DFT results

## hydroxylated (0001) surface of hexagonal La2O3 with 10.0 OH groups per nm², adsorbed product of the step O-H* + AlMe2Cl → O-AlMeCl* + CH4, adsorbed at an areal density of 0.83/nm²
r2SCAN on r2SCAN+rVV10 geometries results
remark: one of several forms of this termination; the surface is metastable, as it has a lower form; the product may have lower forms
shift of the vacuum level by the adsorbate (relative to the adsorbate-free surface): 0.78 eV

## monoclinic HfO2 with a fluorinated (001) face carrying bridging fluorine at an areal density of 7.6 nm⁻², reacted HCl (split into Cl (on Hf) and H (on O)), adsorbed at an areal density of 0.95/nm²
r2SCAN on r2SCAN+rVV10 geometries results
remark: one of several forms of this termination; the surface is metastable, as it has a lower form; other products may be lower
shift of the vacuum level by the adsorbate (relative to the adsorbate-free surface): 0.24 eV

## fluorinated monoclinic ZrO2(001), with 7.5 bridging F per nm², reacted SiMe3Cl (split into C3H9Si (on O) and Cl (on Zr)), coverage 0.93 per nm²
r2SCAN on r2SCAN+rVV10 geometries results
remark: other products may be lower
shift of the vacuum level by the adsorbate (relative to the adsorbate-free surface): -0.24 eV

## bare a-Al2O3 surface, reacted ZnEt2 (split into C2H5Zn (on O) and C2H5 (on Al)), adsorbed at an areal density of 0.90/nm²
r2SCAN on r2SCAN+rVV10 geometries results
remark: one small patch, and a learned potential made the glass; other products may be lower
shift of the vacuum level by the adsorbate (relative to the adsorbate-free surface): -0.41 eV